Computed values

r2SCAN+D4 run on bismuth platinum oxide (Bi₂PtO₄) in P-1, triclinic finished: theoretical lowest direct bandgap = 1.43 eV
r2SCAN+rVV10 run on NbTeSI₂ in P-1, triclinic finished: formation energy = -0.62 eV/atom
r2SCAN+rVV10 run on BeCrO₄ (beryllium chromate) in I-4, tetragonal finished: crystal density = 2.55 g cm⁻³, energy relative to competing phases = 23 meV/atom, E_coh = 5.29 eV/atom
r2SCAN+rVV10 run on strontium magnesium telluride (SrMg₄Te₅) in P2₁3, cubic finished: total magnetic moment per atom = 0.00 μB/atom
PBEsol run on AgNbO₃ (silver niobium oxide) in R3c, rhombohedral, (02-21) surface plane finished: E_surf = 0.74 J/m^2
r²SCAN run on cesium magnesium germanide (Cs₂MgGe) in Cmcm, orthorhombic, elements: metals finished: formation energy of the most stable exchange antisite pair = 1.05 eV
HSE06 run on CuGa2O2(PO4) in C2/m finished: mean atomic volume = 19.1 Å³ per atom
r²SCAN run on Li2FeCr3O8 in C2/m finished: mean atomic volume = 9.8 Å³ per atom
r²SCAN run on zinc molybdenum oxide (Zn₂MoO₄) in P4₁22, tetragonal finished: mean atomic volume = 10.8 Å³ per atom
RPBE run on (001) intermetallic Co₈Al₇ surface in I4/mmm, tetragonal finished: ΔE_H (RPBE) = -0.41 eV, ΔE_N (RPBE) = -1.15 eV, DFT-RPBE ΔΔE_ads(H − N) = 0.74 eV
r2SCAN+U+rVV10 run on nickel vanadium fluoride (NiV₂F₁₂) in R-3, rhombohedral finished: layer exfoliation energy = 14.7 meV Å⁻²
r²SCAN run on Mg2Zn3TeS4 in P1 finished: formation energy = -1.13 eV/atom